Calculated properties

Crystal & Symmetry & Functional & Energy of formation [eV per atom] \\
\hline
BaGeO2(SO4) & P21 & r2SCAN & -2.17 \\
NbCrPt₅ & Amm2, #38 & r2SCAN & -0.58 \\
Ba₃La₂Sb₄ & P2₁/c, #14 & r2SCAN & -1.38 \\
Cu₄SnO₄ & P1, #1 & r2SCAN+rVV10 & -0.91 \\
MgSiTeO5 & P-1 & r2SCAN+rVV10 & -2.37 \\
CuTaWO₇ & P1, #1 & r2SCAN+rVV10 & -2.17 \\
Cu₄VO₄ & I4̄m2, #119 & r2SCAN+U & -1.04 \\
BaSrTiF6 & Pbcn & r2SCAN+U & -3.87 \\